Simulation summary

According to GGA-PBEsol, Ba₂Zn₄Al₂SiGe [Amm2, No. 38] ([001] axis strained uniaxially by -1.5%) has a density of states N(E) averaged over approximately EF ± 0.2 eV of 0.373 states/eV per atom, an elastic strain energy of 1.151 meV/atom and a σ (uniaxial, tension positive) of -1.166 GPa.